Simulation summary

HISS gives hydrogen interstitial in a-SnO2 (156-atom sample no. 6, Fermi level at the conduction band minimum, against ½H2) (remark: a learned potential made the glass; the activation energy is too high, to judge by measurements on In-Ga-Zn oxides) a sum of the lowest formation energy and the long-range migration barrier, charge +1 of -0.16 eV. r2SCAN ΔSCF predicts that a Ga atom (neighbours O at 1.91, 1.91, 1.99, 2.06 and 2.12 Å; H at 1.88 Å; nearest metal Zn at 2.86 Å; 1.88 Å from the defect) at interstitial H (charge -1; as H on metal; nearest metals In at 1.9 Å, Ga at 1.9 Å, Zn at 2.0 Å, Ga at 3.1 Å and Ga at 3.3 Å) in amorphous In-Ga-Zn oxide (In:Ga:Zn = 1:3:2) (remark: not checked against measurements; a learned potential made the glass; usually not the lowest form at this charge; without the cell's charged background, about 0.2 eV higher per unit of positive charge) has an E_B(Ga 2p) − ⟨E_B(Ga 2p, defect-free film)⟩ of -0.27 eV. LAK ΔSCF on r2SCAN geometries gives an O atom (of a hydroxyl; neighbours Zn at 1.98 Å (which has 4 O), Zn at 2.07 Å (4 O); H at 0.974 Å; 0.97 Å from the defect) at interstitial H (charge -1; as a hydroxyl; nearest metals Zn at 2.5 Å, Zn at 2.5 Å, Ga at 2.6 Å, Ga at 2.6 Å and Ga at 2.9 Å) in amorphous InGaZnO_x (In/Ga/Zn molar ratio 1/2/1) (remark: a learned potential made the glass; metals trap two of the electrons, and in HSE06 such forms are almost never as stable as charge +1; includes a lasting rearrangement of the glass; without the cell's charged background, about 0.2 eV higher per unit of positive charge) an E_B(O 1s) − ⟨E_B(O 1s, defect-free film)⟩ of 0.52 eV. PBEsol ΔSCF on r2SCAN+rVV10 geometries predicts that a Cl atom (bonded to Hf, and to Si of the surface; Cl-Hf 2.69 Å, Cl-surface Si 2.26 Å) of intact adsorbed HfCp2Cl2 on dried a-SiO2 slab with a free OH coverage of 1.4 nm⁻² and strained Si exposed at the surface (coverage 0.69 per nm²) (remark: not checked against measurements; one small patch, and a learned potential made the glass; the surface is metastable, as it has a lower form) has a core-level Cl 2p3/2 binding-energy shift (relative to Cl bonded to Hf in gaseous HfCp2Cl2) of 1.33 eV. DD-r2SCAN predicts that the Mg–F complex (Mg_Si–F_i) in 4H-SiC (on the quasi-cubic site of Si, net spin 2 μB at charge +1 and 1 μB at charge 0) (remark: the spin is unsure) has a ΔQ (+1/0) of 2.13 amu^½ Å and a maximum displacement of any atom between the q = +1 and q = 0 geometries of 0.43 Å. HSE06 on r2SCAN+rVV10 geometries predicts that wurtzite GaN alloyed with Zn and Si at 16.7% and 16.7% of the cation sites, respectively ((0001) film at -2% biaxial strain, one quasi-random Ga32Zn8Si8N48 cell, uniform polarization reversal through the layered hexagonal structure) has a computed band gap (at the transition state) of 2.66 eV. PBEsol on r2SCAN geometries predicts that the Co interstitial in tantalum nitride Ta5N6 (P63/mcm, #193) (remark: not checked against measurements) has a heat of solution of Co from bulk cobalt of 2.72 eV. PBEsol on r2SCAN geometries gives vacancy-assisted Ti migration in tantalum nitride TaN (P-62m, #189) (on Ta's site, paired with a vacancy of Ta) (remark: the same calculation in r2SCAN missed its lab check; may not be converged with the cell's size) an activation energy for diffusion with a frozen-in vacancy concentration of 4.11 eV. r²SCAN gives the S–vacancy complex (S_O–V_O) in rutile GeO2 (in the lowest form on its migration path) (remark: a rival form or path lies close; not checked against measurements) an algebraically smallest eigenvalue of P_ij, the elastic dipole tensor, in the 0 charge state (positive if the crystal expands) of 7.2 eV, an intermediate eigenvalue of the elastic dipole tensor in charge state 0 (positive for lattice expansion) of 17.6 eV and a largest principal value of the elastic dipole tensor in charge state 0 (positive for lattice expansion) of 20.0 eV. r2SCAN+rVV10 predicts that Hf0.5Zr0.5O2 (Pca2₁) doped with Ti at 12.5% of the cation sublattice ((111) film at +2% biaxial strain, one quasi-random Hf14Zr14Ti4O64 cell, uniform polarization reversal with the polar and spacer layers swapping roles) has a mean displacement of the anion sublattice relative to the cation sublattice of 0.434 Å and an effective charge per anion over the polarisation reversal path of -1.92 e. r²SCAN predicts that an O atom (neighbours Ga at 1.82 Å (which has 4 O), In at 2.11 Å (6 O), In at 2.30 Å (5 O); 3.31 Å from the defect) at an O vacancy holding one H (charge +1; as H on metal; the missing O was bonded to 4 In; nearest metals In at 2.0 Å, In at 2.0 Å, In at 2.3 Å, In at 3.6 Å and In at 3.6 Å) in amorphous In-Ga-Zn oxide (In:Ga:Zn = 5:1:3) (remark: not checked against measurements; a learned potential made the glass; without the cell's charged background, about 0.2 eV higher per unit of positive charge; with the core hole its sign may differ) has an O 1s XPS binding energy shift (initial-state approximation) referenced to the mean of all O sites in the defect-free film of -0.48 eV and an O 1s BE shift (initial state only, same atom, defective minus pristine) of -0.65 eV. RPBE//rev-vdW-DF2 predicts that the reaction Cu(hfac)(cod)* → Cu(cyclo[CCH2CH2CHCHCH2CH2CH])(hfac)* + H* on Al-terminated θ-CuAl2(001) (cod: 1,5-cyclooctadiene, hfac: hexafluoroacetylacetonate) (remark: this method puts whole depositions too far uphill; a bond is so stretched that an adsorbate may be little more than its pieces; the surface itself rearranges) has a reaction energy E_rxn, non-interacting separate adsorbates of -0.18 eV. optB88-vdW//rev-vdW-DF2 predicts that the dissociation of adsorbed CH3NC(CH3)N to adsorbed CH3CNCH3 and N on Sc/Si-terminated ScSi(010) (unit cell with c < a < b) (remark: not checked against measurements) has a reaction energy E_rxn, non-interacting separate adsorbates of 0.50 eV. r²SCAN gives Si on Ga's site next to Ti on Ga's site in beta-Ga2O3 (C2/m) (charge +1, at a 4-fold site of Ga and a 6-fold site of Ga, Cs symmetry, local vibrational mode: the highest of 4) a fractional contribution of the defect's silicon atom to the kinetic energy of the mode of 0.41, a fraction of the mode's kinetic energy on an O atom 1.65 Å from the defect's Si (larger fraction of 2 such atoms) of 0.28 and a fraction of the mode's kinetic energy on an O atom 1.65 Å from the defect's Si (smaller fraction of 2 such atoms) of 0.25. LAK on r2SCAN geometries predicts that AlSb (F-43m) at 6.25% Ge occupancy of the Al site (1.1×10²¹ Ge atoms per cm³) (periodic array of neutral dopants, at the undoped r2SCAN+rVV10 lattice, no spin-orbit coupling) (remark: not checked against measurements) has a L-valley energy relative to the conduction band minimum in the undoped host of 0.216 eV and an E_c(Γ) − E_CBM in the undoped host of 0.705 eV. r2SCAN on HSE06 geometries predicts that Ga on Al's site next to La on Al's site in α-Al2O3 (R-3c) (charge +1, spin 1/2, about C1 symmetry, nucleus: La with 10 O at 2.14 to 3.04 Å, part of the defect, 4.16 Å from the atom with the most spin) (remark: the isotropic part lacks core polarization) has a ¹³⁹La isotropic hyperfine coupling constant of 33.9 MHz and a ¹³⁹La dipolar hyperfine term A_dip (A∥ = A_iso + 2A_dip) of 52.6 MHz. r2SCAN+rVV10 gives Be-doped antipolar orthorhombic Pbca ZrO2 with 3.12% Be on the cation sites and 1.56% charge-compensating O vacancies on the O sites (clamped to the polar phase's (001) plane at 0% biaxial strain, in its own lowest orientation, one quasi-random Zr31BeO63 cell) a volume per cation site of 33.60 Å^3 and a mean biaxial stress (tension positive) of -0.5 GPa. optB88-vdW on rev-vdW-DF2 geometries gives an ordered monolayer of the alkyne C20H38 (C-H* + R-C≡CH → C-CH=CHR*, R = octadecyl) on H-terminated diamond(111), with one H on each top C atom (3.65 molecules per nm², 1 per cell) (remark: not checked against measurements) a ΔE_rxn per molecule (vs uncoated surface + gas, negative if favourable) of -3.23 eV. LDA predicts that P21/c HfO2 with 6.25% of the cations replaced by Lu, charge-balanced by O vacancies at 1.56% site concentration (clamped to the polar phase's (111) plane at -2% biaxial strain, in its own lowest orientation, one quasi-random Hf30Lu2O63 cell) (remark: not checked against measurements; the monoclinic phase is strongly distorted) has a pseudocubic lattice parameter, shortest axis of 4.996 Å, a median of the three pseudocubic lattice parameters of 5.098 Å and a longest pseudocubic lattice parameter of 5.275 Å. r²SCAN gives an O atom (bonded to 2 In and 2 Zn; 3.92 Å from the defect) at an O vacancy holding two H (charge +2; as one H on metal and a hydroxyl; the missing O was bonded to 2 In and 2 Zn; nearest metals Zn at 1.9 Å, In at 2.4 Å, Zn at 2.7 Å, In at 2.7 Å and Zn at 3.1 Å) in amorphous In-Zn oxide (In:Zn = 1:2) (remark: not checked against measurements; a learned potential made the glass; without the cell's charged background, about 0.2 eV higher per unit of positive charge; with the core hole its sign may differ) an O 1s XPS binding energy shift (initial-state approximation) referenced to the mean of all O sites in the defect-free film of -0.03 eV and an O 1s BE shift (initial state only, same atom, defective minus pristine) of -0.17 eV. G0W0@ωB97X-D3(BJ)//ωB97X-D3(BJ) predicts that gaseous WO(OMe) (name: methoxooxotungsten) (remark: not checked against measurements) has a binding energy of the occupied level numbered 1 from the HOMO, degenerate sets counted once of 8.6 eV, a binding energy of the occupied level numbered 2 from the HOMO, degenerate sets counted once of 8.7 eV, a binding energy of the occupied level numbered 3 from the HOMO, degenerate sets counted once of 9.0 eV, a binding energy of the occupied level numbered 4 from the HOMO, degenerate sets counted once of 11.4 eV, a binding energy of the occupied level numbered 5 from the HOMO, degenerate sets counted once of 11.8 eV and a binding energy of the occupied level numbered 6 from the HOMO, degenerate sets counted once of 12.1 eV. PBEsol ΔSCF on r2SCAN+rVV10 geometries predicts that a Cr atom (bonded to 6 C, and to 3 Ru of the surface) of intact adsorbed Cr(CO)6 on (0001) face of ruthenium with 25% of its hcp hollows filled by oxygen in a 2×2 superstructure (coverage 0.99 per nm²) (remark: its lab check passed, but had no case like this; its calibration, in a metal, may not carry over; at best metastable, as a reacted form is lower; less sure for a transition metal in a compound) has a binding energy of the Cr 2p3/2 photoemission line (zero at the Fermi level, calibrated using one measured line) of 574.49 eV. transition-state theory on HSE06-D3(BJ)//r2SCAN+rVV10 predicts that the ligand transfer Cl* + BBr3 → Br* + BClBr2, which hands Br to a top Cu atom (originally bonded to 3 Cl) on CuCl(110) (1.60 nm² cell) (remark: r2SCAN+rVV10 missed its lab check on barriers; the whole slab distorted, so it may not be the real surface) has a common logarithm of the reaction frequency per free site in s⁻¹ at 150 °C, gas supplied at 1 Torr of -1.1, a common logarithm of the reaction frequency per free site in s⁻¹ at 250 °C, gas supplied at 1 Torr of -0.9, a common logarithm of the reaction frequency per free site in s⁻¹ at 350 °C, gas supplied at 1 Torr of -0.7, a base-10 logarithm of the forward rate constant in s⁻¹ at 150 °C, with the adsorbed state as the initial state of 2.7, a base-10 logarithm of the forward rate constant in s⁻¹ at 250 °C, with the adsorbed state as the initial state of 4.4 and a base-10 logarithm of the forward rate constant in s⁻¹ at 350 °C, with the adsorbed state as the initial state of 5.5. RPBE//rev-vdW-DF2 predicts that the elementary step BH2Cl* + * → BH2* + Cl* on Rh(100) (remark: not checked against measurements) has a reaction energy E_rxn, non-interacting separate adsorbates of -1.02 eV.